Simulation summary

Compound, Space group, Theory, Result
Sr2Cu6GaAl, R-3m, r2SCAN, ρλ along the worst axis 21.5 ×10⁻¹⁶ Ω m²
Co3Ni13, "Amm2, #38", r2SCAN, ρλ along the worst axis 9.62 ×10⁻¹⁶ Ω m²; degree of transport spin polarisation 76 %
YCo2NiB, "P4/mmm, #123", r2SCAN, ρλ along the worst axis 60.7 ×10⁻¹⁶ Ω m²
Ti5Pd4Zn, Pmmm, r2SCAN, ρλ along the worst axis 15.7 ×10⁻¹⁶ Ω m²
Sc2Si, "Pnma, #62", r2SCAN, ρλ along the worst axis 67.1 ×10⁻¹⁶ Ω m²; degree of transport spin polarisation 15 %
NaEuS2, "R-3m, #166", r2SCAN, ρλ along the worst axis 93.4 ×10⁻¹⁶ Ω m²; degree of transport spin polarisation 100 %
SrCa2MgAg4, "R-3m, #166", r2SCAN, ρλ along the worst axis 19.2 ×10⁻¹⁶ Ω m²
CoPd, "Pmma, #51", r2SCAN, ρλ along the worst axis 10.1 ×10⁻¹⁶ Ω m²; degree of transport spin polarisation 52 %
Fe3Al13, R3c, r2SCAN, ρλ along the worst axis 42.9 ×10⁻¹⁶ Ω m²
Rh3Au2In8, Cmmm, r2SCAN, ρλ along the worst axis 17.4 ×10⁻¹⁶ Ω m²
V2CrPt8, C2/m, r2SCAN, ρλ along the worst axis 29.9 ×10⁻¹⁶ Ω m²
Pd4Cu3Zn, I4/mmm, r2SCAN, ρλ along the worst axis 13.6 ×10⁻¹⁶ Ω m²